Simulation summary

Compound, Symmetry, Theory, Interband ε2 (0.5 eV), Interband ε2 (0.75 eV), Interband ε2 (1 eV), Interband ε2 (1.25 eV), Interband ε2 (1.5 eV), Interband ε2 (2 eV)
CaRu2Si2, I4/mmm, r2SCAN, 16, 30, 41, 31, 20, 15